With optB88-vdW on rev-vdW-DF2 geometries, we obtain for an ordered monolayer of the carboxylic acid C11H5F17O2 (R-COOH → RCOO* + H*, R = 1H,1H,2H,2H-perfluorodecyl, H* on a surface anion) on clean rutile TiO2(110) (2.09 molecules per nm², 2 per cell) (remark: this kind of calculation missed its lab check; sensitive to the slab's thickness; such changes were mostly too negative) a work function shift relative to the uncoated surface, from the vacuum potential step in the absence of band bending of -0.61 eV.
With r2SCAN molecular dynamics, we obtain for one impact of a neutral 25 eV Ar atom on 4H-polytype SiC(0001) with a full layer of H, one on each top Si atom (incident along the normal, aimed at a point 0.1 Å from the highest Si atom, on a line that passes 0.10 Å from H 1.5 Å above the top and 0.10 Å from Si at the top, slab at 0 K, depths below the host's highest atom, negative above it) (remark: one trajectory, not a mean) a potential energy gained by the system at time 35.6 fs of 10.65 eV, a potential energy gained by the system at time 49.9 fs of 15.67 eV, a potential energy gained by the system at time 103.9 fs of 12.11 eV, a potential energy gained by the system at time 133.9 fs of 9.45 eV, a potential energy gained by the system at time 148.4 fs of 9.68 eV and a potential energy gained by the system at time 177 fs of 12.62 eV.